Calculated properties

r²SCAN gives Cs₄YAc₃O₈ in R-3m, rhombohedral an E_f of -2.75 eV per atom.
r²SCAN predicts that AuGe12Si16P3 in P1 has an E(VB) − E(VB−1) of 0.03 eV.
r²SCAN gives TaO2 in I41/a an E(VB) − E(VB−1) of 0.00 eV.
r2SCAN+rVV10 predicts that Cs₂AgSbBr₆ double perovskite in Fm-3m, cubic has an electron effective mass m* of 0.28 mₑ.
r²SCAN predicts that Li₅IrO₄ in C2/m, monoclinic has a magnitude of m_s(Ir) with SOC of 0.88 Bohr magnetons.
r2SCAN+rVV10 gives Er6MnBi2 in P-62m (remark: 4f levels left out) a DOS at the Fermi level (SOC included) of 0.39 per eV per atom.
r2SCAN+rVV10 predicts that MgIn₃Bi₂ in I4₁/amd, tetragonal has a L* value of 87, a CIE a* of 0.00, a colour coordinate b* of -1 and a metric chroma C*_ab of 1.
r²SCAN gives Rh₅Ga₆ in Immm, orthorhombic a PDOS(E_F) of rhodium 4d orbitals per eV per atom of Rh of 0.37, a PDOS(E_F) of gallium 4s orbitals per eV per atom of Ga of 0.033 and a PDOS(E_F) of gallium 4p orbitals per eV per atom of Ga of 0.18.
r²SCAN predicts that NaIrIn₃ in Cmmm, orthorhombic has a shortest Ir–In distance of 2.61 Å and a shortest Na–Ir distance of 3.13 Å.
r2SCAN + SOC predicts that V₃Fe₃C in Fd-3m, cubic has a V orbital magnetic moment (spin quantization axis along a) of -0.023 Bohr magnetons.
r²SCAN gives Sc₆HfS₈ in Fm-3m, cubic a real part of the relative permittivity at 633 nm of -3.6 and an imaginary permittivity ε″ at 633 nm of 2.3.
r2SCAN+rVV10 gives C₁₂H₈N₆O₂S₂ in P-1, triclinic a shortest H–N distance of 1.01 Å, a shortest C–H distance of 1.08 Å, a shortest O–N distance of 1.23 Å, a shortest C–N distance of 1.34 Å and a shortest N–S distance of 1.61 Å.
r2SCAN + SOC gives LuBiO₄ in P2₁/c, monoclinic a r2SCAN E_g w/ SOC of 1.12 eV.
r2SCAN+U predicts that Sr3YCoO6 in R-3c has an average Bader volume of Sr of 16.1 Å³, an average Bader volume of Y of 12.8 Å³, an average Bader volume of Co of 7.5 Å³ and an average Bader volume of O of 13.7 Å³.
HSE gives C28H28N4O2S2 in P-1 a theoretical E_gap of 3.09 eV.
r2SCAN+U+rVV10 shifted to the HSE06 gap gives CoOs₂F₁₂ in P-1, triclinic a n(589 nm) at 46° from c of 1.73, a refractive index at 589 nm in a direction 43° from the b axis of 1.75 and a refractive index at 589 nm in a direction 53° from the b axis of 1.75.
r²SCAN predicts that V₁₂MnGe₃ in Pmmm, orthorhombic has a resistivity–mean free path product along the worst axis of 19.9 ×10⁻¹⁶ Ω m² and a spin polarization P of the electric current of -28 %.
r2SCAN+rVV10 gives ICl₅ in Pm, monoclinic an average Bader volume of I of 27.5 Å³ and an average Bader volume of Cl of 30.9 Å³.
r2SCAN+U gives Ca₂CrZrO₆ in P2₁/c, monoclinic a magnetisation μ_0M of 0.20 T.
r²SCAN gives IrPt₂Zn₄ in Cmmm, orthorhombic a PDOS(E_F) of iridium 5d orbitals per eV per atom of Ir of 0.61, a PDOS(E_F) of platinum 5d orbitals per eV per atom of Pt of 0.18 and a PDOS(E_F) of zinc 3d orbitals per eV per atom of Zn of 0.011.
r²SCAN gives pyrochlore Gd₂Hf₂O₇ an average Bader volume of Gd of 14.6 Å³, an average Bader volume of Hf of 9.9 Å³ and an average Bader volume of O of 13.9 Å³.
r²SCAN gives V₃Mo₂Ru in Cmmm, orthorhombic an imaginary part of the interband dielectric function at 3 eV of 28 and an imaginary part of the interband dielectric function at 5 eV of 12.
r2SCAN+rVV10 predicts that C₁₄H₁₄F₂N₂NiO₁₀S₂ in P-1, triclinic has a bulk modulus B of 18 GPa.
r2SCAN + SOC predicts that KVTeO5 in P21/c has a VB spin splitting of 0.00 meV, a VB spin-splitting coefficient α of 0.00 eV Å, a spin-orbit-induced spin splitting in the conduction band of 0.00 meV and a spin-splitting coefficient α_CB of 0.00 eV Å.